crystal, symmetry, case, functional, remark, result
4H-SiC, P63mc, "Ti on Si's site next to a vacancy of C, 4H polytype, charge -1, spin 1/2, on the hexagonal site of C and the quasi-cubic site of Si, about Cs symmetry, nucleus: Ti with 3 C at 2.07 to 2.19 Å and 1 Si at 2.63 Å, part of the defect and with the most spin", hybrid DFT (HSE06), "transition-metal guests' couplings missed their lab check; much of the isotropic part may be the PAW potential's error; the orbital term is left out, and may be large", isotropic hyperfine parameter a for ⁴⁷Ti -0.27 MHz
amorphous SiO2 on β-Ga2O3(010), -, mean line of the regular O atoms inside the β-Ga2O3 in a stack, PBEsol on HSE06 geometries, one small model of the interface, standard deviation of the initial-state O 1s core-level shift across atoms 0.21 eV
product complex of the gas-phase protolysis Mo(CH2CHCH2)Cp(CO)2 + HCOOH → Mo(CH2CHCH2)(HCOO)(CO)2 + CpH, -, singlet spin state, ωB97X-D3(BJ), -, Mo–C distance (bond broken in the reaction) 2.23 Å; Mo–C Mayer BO (bond cleaved in the reaction) 2.56; H–O distance (bond broken in the reaction) 2.27 Å; H–O Mayer BO (bond cleaved in the reaction) 0.00; distance between the Mo and O atoms that become bonded in the reaction 2.19 Å; Mo-O Mayer bond order (bond formed by the reaction) 0.53
"surface reaction AlHI_ads → AlI_ads + H_ads on RhAl(110), Al/Rh termination", -, -, RPBE//rev-vdW-DF2, this method puts whole depositions too far uphill; a bond is so stretched that an adsorbate may be little more than its pieces, ΔE of reaction with adsorbates at infinite separation -0.12 eV
clean Mo(110) surface, -, "Mo(CO)6 adsorbed on a full inhibitor layer of isopropanol (bound by iPrOH → C3H7O* + ½ H2; 3.9 per nm²), less one molecule per cell,, simulation cell cross-section 1.54 nm²", transition-state theory on optB88-vdW//r2SCAN+rVV10, not checked against measurements; with estimated vibrations, base-10 logarithm of the rate constant for desorption of the intact molecule in s⁻¹ at 150 °C 11.8
RuCp2 adsorbed on β-Si3N4(0001) with 6.0 OH and 6.0 NH per nm², -, "coverage 0.67 × 10¹⁴ cm⁻², molecular state", CCSD(T)-corrected RPA+rSE//r2SCAN+rVV10, "not checked against measurements; the cluster correction is less sure than usual; the surface is metastable, as it has a lower form", E_ads (negative for stable adsorption) -0.50 eV
elementary step CH3CCH2* + * → CH2CCH2* + H* on θ-CuAl2(001) with Al termination, -, -, r2SCAN+rVV10//rev-vdW-DF2, not checked against measurements, ΔE of reaction with adsorbates at infinite separation 0.46 eV
clean Ru(0001) surface, -, "reaction Mo(NtBu)2(NMe2)2 → Mo(NtBu)2(NMe2)* + NMe2* (Mo(NtBu)2(NMe2)2 = bis(tert-butylimido)bis(dimethylamido)molybdenum), simulation cell cross-section 1.57 nm²", optB88-vdW//r2SCAN+rVV10, r2SCAN+rVV10 missed its lab check on barriers; a higher saddle may lie on the way; the saddle covers only part of the step; the saddle may be that of another motion, activation energy from the adsorbed state 0.00 eV; TS energy relative to separated reactants -3.35 eV; highest barrier measured from an on-path minimum 0.11 eV
amorphous SiO2 with 4.1 OH per nm², -, "reaction O-H* + WF6 → O-WF5* + HF at a full inhibitor layer of (dimethylamino)trimethylsilane (bound by SiMe3(NMe2) + H* → SiC3H9* + C2H7N; 2.8 per nm²), 1.45 nm² cell", r2SCAN+rVV10, one patch of a glass that a learned potential made; the slab has a lower form, Bader net atomic charge of the reacting O at the saddle point -1.39 e; Bader net atomic charge of the reacting H at the saddle point 0.70 e; Bader net atomic charge of the reacting W at the saddle point 3.44 e; Bader net atomic charge of the reacting F at the saddle point -0.71 e
"reaction Ge(GeH3)3-GeH3 + OH⁻ (Ge-Ge cleavage, aqueous, Ge cluster model)", -, "3 additional explicit water molecules, 1 M etchant, direct pathway without adduct formation", ωB97M-V/SMD//B3LYP-D4, this method missed its lab check, "electronic energy of the pre-reaction complex with respect to the separated reactants -29.1 kJ/mol; electronic energy of the first transition state relative to the separated reactants (Ge-O forms, Ge-Ge breaks and H transfer) 33.8 kJ/mol; electronic energy of the reaction intermediate (bond broken, new group bound to the centre) relative to the isolated reactants 28.2 kJ/mol; ΔE(TS2, H transfer) relative to separated reactants 69.3 kJ/mol; relative electronic energy of the product complex (separated reactants set to zero) 0.3 kJ/mol"
a free-standing (0001) film of 6 cation layers cut from wurtzite (P63mc) AlN, -, "2×2 cell, with 4 × (OH⁻ added on the positive face and H⁺ added on the negative face) per 33 Å² cell", PBEsol on r2SCAN+rVV10 geometries, "not checked against measurements; unsure, as the film's gap is nearly or fully closed in r2SCAN+rVV10; includes the effect of the field from its faces' net charge", "surface excess energy per unit area relative to the parent crystal and gaseous H2O at 0 K, averaged over both sides -0.275 J m-2; E − E(bulk P63mc wurtzite + free H2O) at 0 K -47.7 meV per cation; E_ads per charge pair put on the faces of the bare film by taking up H2O (negative if favourable) -4.043 eV"
N on O's site in amorphous InGaZnO4 (cooled at 270 K/ps), -, "at an O site originally bonded to Ga at 1.82 Å, In at 2.14 Å, In at 2.32 Å", DD-PBE0, "a learned potential made the glass; not checked against measurements, and a related check on crystals missed; a single hole may be bound too weakly; one site in one model", effective correlation energy U_eff -0.70 eV